Computed values

We ran transition-state theory on ωB97M-V//r2SCAN+rVV10 on methoxo(methyl)bis(methylcyclopentadienyl)hafnium adsorbed on pristine amorphous HfO2 (1.19 nm² supercell) (remark: not checked against measurements; crowded by its periodic images; one patch of a glass that a learned potential made; the adsorbed molecule has a nearly broken bond) and found that its Arrhenius parameter Ea of molecular desorption at 250 °C is 2.99 eV, its log10 of the rate coefficient for molecular desorption in s⁻¹ at 150 °C is -15.3, its log10 of the rate coefficient for molecular desorption in s⁻¹ at 250 °C is -8.5, its log10 of the rate coefficient for molecular desorption in s⁻¹ at 350 °C is -3.8 and its log10 of the rate coefficient for molecular desorption in s⁻¹ at 450 °C is -0.5.
When the reaction HfCpCl3 → Hf(C5H5)Cl2* + Cl* (HfCpCl3 = trichloro(cyclopentadienyl)hafnium) at a full inhibitor layer of bis(dimethylamino)dimethylsilane (bound by SiMe2(NMe2)2 → SiC6H17N2* + ½ H2; 1.9 per nm²) on bare Ru(0001) (1.57 nm² cell, gas at 10 Pa) is calculated with transition-state theory on r2SCAN+rVV10 (remark: not checked against measurements; from a constrained structure, not a true saddle; the inhibitors move aside, over an unknown barrier; the top may be a constrained point on the way into the layer; with estimated vibrations), the lg(r_net / s⁻¹) per site, competing pathways excluded, T = 150 °C is -8.6, the lg(r_net / s⁻¹) per site, competing pathways excluded, T = 250 °C is -7.3 and the lg(r_net / s⁻¹) per site, competing pathways excluded, T = 350 °C is -6.4.
When the reaction Si2Cl6 → SiCl3* + SiCl3* at a full inhibitor layer of aniline (bound by aniline → C6H6N* + ½ H2; 4.5 per nm²) on clean (100)-oriented TiN surface (1.78 nm² slab cell, gas phase at 10 Pa) is calculated with transition-state theory on rev-vdW-DF2//r2SCAN+rVV10 (remark: not checked against measurements; a higher saddle may lie on the way; its electronic state is in doubt; other bonds change too; the inhibitors move aside, over an unknown barrier; with estimated vibrations), the log10 of the forward rate constant from the adsorbed state (s⁻¹) at 400 °C is -11.1.
We ran HSE06-D3(BJ)//r2SCAN+rVV10 on methoxo(methyl)bis(methylcyclopentadienyl)hafnium adsorbed on α-cristobalite SiO2(101) with 4.9 NH2 per nm² (1.63 nm² cell) (remark: not checked against measurements; the slab has a lower form; the surface is metastable, as it has a lower form) and found that its energy of molecular adsorption, with negative values meaning bound is -1.04 eV.
When (tert-butylimido)tris(dimethylamido)tantalum adsorbed on a full inhibitor layer of aniline (bound by aniline → C6H6N* + ½ H2; 2.7 per nm²) on bare W(110) (1.48 nm² cell) is calculated with r2SCAN+rVV10 (remark: not checked against measurements), the energy of molecular adsorption, with negative values meaning bound is -1.02 eV.